Computed values

We ran HSE06 on Ge on Si's site next to N on Si's site in diamond cubic Si (space group Fd-3m) (charge 0, spin 1/2, about C3v symmetry, nucleus: Si with 4 Si at 2.35 to 2.36 Å, 7.8 Å from the atom with the most spin, mean of 3 alike) (remark: sensitive to the k-mesh; rough, as it's sensitive to the k-mesh; the isotropic part lacks core polarization) and found that its ²⁹Si A-tensor principal component of least magnitude is -4.38 MHz, its ²⁹Si A-tensor principal component of second-largest magnitude is -4.42 MHz and its ²⁹Si principal hyperfine coupling constant of largest magnitude is -4.98 MHz.